DFT results

formula	space group	theory	shear modulus μ [GPa]	tensile modulus [GPa]
chalcopyrite BeSnAs2	-	r²SCAN+rVV10	47	115
Ag2 Ni1 O2	R-3m, No. 166	r²SCAN+U	33	92
Mo1 O3	P63/m, No. 176	r²SCAN+U+rVV10	30	74
Mg3 Mn2 N10 Ti5	P-1, No. 2	DFT (r2SCAN)	137	332